First-principles data

HSE06 hybrid DFT gives GaB5N6 (space group P-62m) (remark: doubtful: it includes the strain energy of another functional's geometry) a mixing enthalpy with respect to P-6m2 BN and P-6m2 GaN of 160.1 meV atom⁻¹.